Formula; System; Functional; Remark; Result
amorphous HfO2 with a surface F density of 6.7 nm⁻²; inhibitor layer of butanethiol (bound by BuSH + F* → C4H9S* + HF), 1.19 nm² cell; HSE06-D3(BJ)//r2SCAN+rVV10; "r2SCAN+rVV10 missed its lab check on layers' densities and losses; one patch of a glass that a learned potential made; sensitive to the site; the full layer is unfavourable at 200 °C and 100 Pa; the slab has a lower form; this layer may not form"; saturation uptake per unit area, until sites run out or further molecules gain over 0.8 eV less than the first 4.2 molecules per nm²
bare molybdenum(110); inhibitor layer of butyltrihydroxysilane (bound by Si(nBu)(OH)3 → SiC4H11O3* + ½ H2), 1.54 nm² cell; RPBE//r2SCAN+rVV10; "r2SCAN+rVV10 missed its lab check on layers' densities and losses; its electronic state is in doubt"; saturation uptake per unit area, until sites run out or further molecules gain over 1.7 eV less than the first 4.6 molecules per nm²
OH-terminated amorphous SiO2 (4.1 OH nm⁻²); inhibitor layer of hexafluoroacetylacetone (enol) (bound by Hhfac + OH* → C5HO2F6* + H2O), 1.45 nm² cell; HSE06-D3(BJ)//r2SCAN+rVV10; "r2SCAN+rVV10 missed its lab check on layers' densities and losses; one patch of a glass that a learned potential made; the full layer is unfavourable at 200 °C and 100 Pa; the slab has a lower form; this layer may not form"; saturation uptake per unit area, until sites run out or further molecules gain over 0.5 eV less than the first 2.1 molecules per nm²
OH-terminated amorphous Al2O3 (7.2 OH nm⁻²); inhibitor layer of octylphosphonic acid (bound by OctPO3H2 → OctPO3H2*), 1.11 nm² cell; HSE06-D3(BJ)//r2SCAN+rVV10; "r2SCAN+rVV10 missed its lab check on layers' densities and losses; one patch of a glass that a learned potential made; some protons have moved; the slab has a lower form"; saturation uptake per unit area, until sites run out or further molecules gain over 0.8 eV less than the first 3.6 molecules per nm²
bare tungsten(110); inhibitor layer of CF3COOH (bound by CF3COOH → C2OF3* + O* + ½ H2), 1.48 nm² cell; RPBE//r2SCAN+rVV10; "r2SCAN+rVV10 missed its lab check on layers' densities and losses; the first product reacted further"; saturation uptake per unit area, until sites run out or further molecules gain over 2.0 eV less than the first 3.4 molecules per nm²
bare copper(111); inhibitor layer of trichloro(propyl)silane (bound by Si(nPr)Cl3 → SiC3H7Cl2* + Cl*), 1.48 nm² cell; rev-vdW-DF2//r2SCAN+rVV10; r2SCAN+rVV10 missed its lab check on layers' densities and losses; saturation uptake per unit area, until sites run out or further molecules gain over 0.5 eV less than the first 2.0 molecules per nm²
bare TiN(100) surface; inhibitor layer of trimethoxy(propyl)silane (bound by Si(nPr)(OMe)3 → SiC5H13O2* + CH3O*), 1.78 nm² cell; optB88-vdW//r2SCAN+rVV10; "r2SCAN+rVV10 missed its lab check on layers' densities and losses; its electronic state is in doubt"; saturation uptake per unit area, until sites run out or further molecules gain over 0.5 eV less than the first 1.7 molecules per nm²
bare Ru(0001); inhibitor layer of CF3C2H4SH (bound by CF3C2H4SH → C3H4SF3* + ½ H2), 1.57 nm² cell; RPBE//r2SCAN+rVV10; r2SCAN+rVV10 missed its lab check on layers' densities and losses; saturation uptake per unit area, until sites run out or further molecules gain over 2.0 eV less than the first 4.4 molecules per nm²